Computed values

wurtzite AlN (P63mc), Ge on Al's site next to Sc on Al's site, charge 0, spin 1/2, about C1 symmetry, nucleus: Al with 4 N at 1.88 to 1.89 Å, 3.17 Å from the atom with the most spin by hybrid DFT (HSE06) (remark: this charge is never the stable one; the isotropic part lacks core polarization) => isotropic component of the aluminum-27 hyperfine interaction 31.9 MHz, b(²⁷Al) = (A∥ − A_iso)/2 2.05 MHz
θ-alumina, Ga–Mg complex (Ga_Al–Mg_Al), charge +1, spin 1, on the Al site with 4 O at a mean 1.77 Å and the Al site with 6 O at a mean 1.93 Å, about C1 symmetry, nucleus: Al with 4 O at 1.73 to 1.83 Å, 1.83 Å from the atom with the most spin by PBEsol on HSE06 geometries (remark: the isotropic part lacks core polarization) => isotropic component of the aluminum-27 hyperfine interaction -7.66 MHz, b(²⁷Al) = (A∥ − A_iso)/2 0.29 MHz